Computed values

Formula & Space group & Case & Functional & Remark & Result \\
\hline
Bi2Se & P-3m1 & +2.25% shear strain between [11-20] and [1-100] & r2SCAN+D3(BJ) & doubtful: the k-mesh, or the interpolation on it, may be too coarse & mean nearest-neighbour distance 2.963 Å; smallest first-neighbour distance of selenium 2.887 Å; first-shell Se bond distance (max.) 3.099 Å \\
rhombohedral TiCaH$_4$ & R$\bar{3}$m & at the lattice parameters of SrTiH$_4$ & DFT-PBEsol & - & mean nearest-neighbour distance 2.030 Å; Ca-site bond length averaged over the 8 nearest neighbours 2.322 Å \\
Cd2ScPd3 & P4/mmm & on the lattice of Mg2ScPd3 & DFT-PBEsol & - & mean nearest-neighbour distance 2.749 Å; Cd-site bond length averaged over the 14 nearest neighbours 2.954 Å \\
orthorhombic VZr$_3$ & Cmcm & at the lattice parameters of Nb$_3$V & DFT-r2SCAN & - & mean nearest-neighbour distance 2.668 Å; Zr-site bond length averaged over the 14 nearest neighbours 3.014 Å \\
rhombohedral InMg$_2$SbO$_6$ & R3 & +2% strain along the [0001] axis, no transverse cell relaxation & DFT-HSE06 & - & mean nearest-neighbour distance 2.021 Å; smallest first-neighbour distance of indium 2.113 Å; first-shell In bond distance (max.) 2.278 Å \\
ilmenite-type magnesium metagermanate & - & -1.5% strain along the [1$\bar{1}$00] axis, no transverse cell relaxation & DFT-HSE06 & - & mean nearest-neighbour distance 1.879 Å; smallest first-neighbour distance of oxygen 1.846 Å; first-shell O bond distance (max.) 2.172 Å \\
CrSi & P21/c & -3% uniaxial strain along [100], other dimensions held & DFT-r2SCAN & - & mean nearest-neighbour distance 2.334 Å; smallest first-neighbour distance of silicon 2.334 Å; first-shell Si bond distance (max.) 2.924 Å \\
vanadium aluminum carbide MAX phase & - & +2.25% (10$\bar{1}$0) biaxial strain, out-of-plane dimension fixed & DFT-r2SCAN & - & mean nearest-neighbour distance 2.210 Å; smallest first-neighbour distance of vanadium 2.018 Å; first-shell V bond distance (max.) 2.035 Å \\
SnGeS$_4$ & - & two-dimensional (2D) nanosheet & DFT-r2SCAN & - & mean nearest-neighbour distance 2.453 Å; thickness between the outermost atoms 2.877 Å; a-axis lattice constant 3.544 Å; length of lattice vector b 6.155 Å; S-site bond length averaged over the 3 nearest neighbours 2.494 Å \\
HT-PtTiGe & Pnma & under +3% shear between [001] and [100] & DFT-r2SCAN & - & mean nearest-neighbour distance 2.514 Å; smallest first-neighbour distance of germanium 2.436 Å; first-shell Ge bond distance (max.) 2.851 Å \\
tetragonal VCo$_2$Si$_2$ & I4/mmm & at the lattice parameters of Co$_2$ZrSi$_2$ & DFT-r2SCAN & - & mean nearest-neighbour distance 2.354 Å; V-site bond length averaged over the 16 nearest neighbours 2.961 Å \\
orthorhombic GaCu$_3$Zr$_2$ & Fmmm & at the lattice parameters of Zr$_2$Zn$_3$Ga & DFT-r2SCAN & - & mean nearest-neighbour distance 2.617 Å; Cu-site bond length averaged over the 3 nearest neighbours 2.464 Å \\
hexagonal CrHf$_4$C$_2$Te & P$\bar{6}$m2 & at the lattice parameters of Hf$_4$AlC$_2$Te & DFT-PBEsol & - & mean nearest-neighbour distance 2.449 Å; Cr-site bond length averaged over the 12 nearest neighbours 3.138 Å \\
YScIn2N4 & I-4m2 & on the lattice of YScGa2N4 & DFT-HSE06 & - & mean nearest-neighbour distance 2.088 Å; In-site bond length averaged over the 2 nearest neighbours 2.105 Å \\
cubic Cu$_4$Co$_8$Nb$_3$Hf & Pm$\bar{3}$m & at the lattice parameters of HfNb$_3$Co$_8$Al$_4$ & DFT-PBEsol & - & mean nearest-neighbour distance 2.534 Å; Cu-site bond length averaged over the 8 nearest neighbours 2.557 Å \\
trigonal FeRuSrO$_6$ & P$\bar{3}$1c & -4.5% (0001) biaxial strain, out-of-plane dimension fixed & DFT-HSE06 & - & mean nearest-neighbour distance 1.883 Å; smallest first-neighbour distance of ruthenium 1.897 Å; first-shell Ru bond distance (max.) 1.897 Å \\
rhombohedral RbBrF$_2$ & R$\bar{3}$m & at the lattice parameters of CsBrF$_2$ & DFT-HSE06 & - & mean nearest-neighbour distance 2.237 Å; Rb-site bond length averaged over the 6 nearest neighbours 3.045 Å \\
hexagonal Co$_3$Mn & P6$_3$/mmc & at the lattice parameters of WCo$_3$ & DFT-r2SCAN & - & mean nearest-neighbour distance 2.508 Å; Mn-site bond length averaged over the 12 nearest neighbours 2.527 Å \\
orthorhombic Sc$_4$O & Cmce & under +3.6% shear between [001] and [010] & DFT-r2SCAN & - & mean nearest-neighbour distance 2.233 Å; smallest first-neighbour distance of scandium 2.213 Å; first-shell Sc bond distance (max.) 2.268 Å \\
tetragonal NiCo$_4$Fe$_5$ & P4/m & under +4.5% shear between [100] and [001] & DFT-PBEsol & - & mean nearest-neighbour distance 2.371 Å; smallest first-neighbour distance of cobalt 2.365 Å; first-shell Co bond distance (max.) 2.477 Å \\
monoclinic C$_{12}$H$_{16}$CdN$_2$S$_8$ & C2/m & +1.6% (010) biaxial strain, out-of-plane dimension fixed & r2SCAN+D3(BJ) & - & mean nearest-neighbour distance 1.313 Å; smallest first-neighbour distance of nitrogen 1.334 Å; first-shell N bond distance (max.) 1.341 Å \\
cubic TaK$_2$Br$_6$ & Fm$\bar{3}$m & +1.5% (001) biaxial strain, out-of-plane dimension fixed & DFT-r2SCAN & - & mean nearest-neighbour distance 2.824 Å; smallest first-neighbour distance of tantalum 2.560 Å; first-shell Ta bond distance (max.) 2.567 Å \\
HfTiMo2N2 & Pm & +2.25% shear strain between [001] and [010] & DFT-r2SCAN & - & mean nearest-neighbour distance 2.103 Å; smallest first-neighbour distance of nitrogen 2.083 Å; first-shell N bond distance (max.) 2.213 Å \\
rhombohedral CdBaPCl & R3m & at the lattice parameters of BaSrPCl & DFT-r2SCAN & - & mean nearest-neighbour distance 2.871 Å; Cd-site bond length averaged over the 6 nearest neighbours 3.182 Å \\
Nb3TeS5 & P31m & on the lattice of Zr3TeS5 & r2SCAN+D3(BJ) & - & mean nearest-neighbour distance 2.485 Å; Nb-site bond length averaged over the 6 nearest neighbours 2.593 Å \\
Hg2Cd4S3Se3 & P3m1 & +1.6% biaxial strain in the (0001) plane, other dimensions held & DFT-HSE06 & - & mean nearest-neighbour distance 2.612 Å; smallest first-neighbour distance of sulfur 2.570 Å; first-shell S bond distance (max.) 2.624 Å \\
monoclinic Pb$_5$Se$_6$ & C2/m & at the lattice parameters of Sn$_5$Se$_6$ & DFT-r2SCAN & - & mean nearest-neighbour distance 2.925 Å; Pb-site bond length averaged over the 6 nearest neighbours 2.950 Å \\
tetragonal MoCa$_2$SeO$_8$ & I$\bar{4}$ & under +3.6% shear between [110] and [001] & DFT-HSE06 & - & mean nearest-neighbour distance 1.822 Å; smallest first-neighbour distance of molybdenum 1.761 Å; first-shell Mo bond distance (max.) 1.767 Å \\
rhombohedral Hf$_5$Si$_2$N$_3$ & R$\bar{3}$m & at the lattice parameters of Hf$_5$Al$_2$N$_3$ & DFT-r2SCAN & - & mean nearest-neighbour distance 2.395 Å; Si-site bond length averaged over the 12 nearest neighbours 3.017 Å \\
TiSb & P213 & on the lattice of ZrSb & DFT-PBEsol & - & mean nearest-neighbour distance 2.902 Å; Ti-site bond length averaged over the 13 nearest neighbours 3.210 Å \\
In3AlP3As & Pm & on the lattice of In3AlP3Sb & DFT-r2SCAN & - & mean nearest-neighbour distance 2.523 Å; As-site bond length averaged over the 4 nearest neighbours 2.620 Å \\
tetragonal Al$_9$NiRu$_2$Ti$_4$ & P4mm & +3% strain along the [001] axis, no transverse cell relaxation & DFT-r2SCAN & - & mean nearest-neighbour distance 2.713 Å; smallest first-neighbour distance of nickel 2.665 Å; first-shell Ni bond distance (max.) 2.760 Å \\